| crystal | space group | system | functional | remark | result | expt. |
|---|---|---|---|---|---|---|
| Sc2GaAlO6 | R3 | - | PBE | - | E_form -2.90 eV atom⁻¹ | - |
| 3R-molybdenum(IV) selenide | - | two-dimensional crystal, 1 layer thick | HSE06@PBE | doubtful: the step to a band edge, which was taken from another method's bands, may not hold here | computed E_g (direct) 1.985 eV | bulk MoSe2 (P63/mmc): smallest direct gap 1.42 eV (bulk) |
| Ta2O5 (ditantalum pentoxide) | Cmmm | (0 1 0) face, film 6.4 angstroms in thickness | LDA | - | surface energy γ 0.94 J/m2 | - |
| Ga3PSb2 | I-4m2 | - | PBE | - | volume per atom 26.7 Å³/atom | - |
| ordered In0.75Ga0.25N | P3m1 | neutral N vacancy (VN) (site 4 of 4), 32-atom simulation cell | PBEsol | doubtful | net magnetic moment of the simulation cell (spin only) 0.211 μ_B; maximum spin magnetic moment on a single atom 0.014 μ_B | - |
| Na2Au | I4/mcm | (1 0 1) face, film 11.2 angstroms in thickness | PBE | - | computed energy band gap 0.00 eV | - |
| WMo3S6Te2 | Pm | - | PBE+D3(BJ) | doubtful: the gap is so narrow that the bands may be inverted | hole effective mass m_h* harmonically averaged over directions 1.957 m₀ | - |
| InPb4Te5 | I4/mmm | (1 1 0) face, film 9.6 angstroms in thickness | PBEsol | - | electron work function 4.30 eV | - |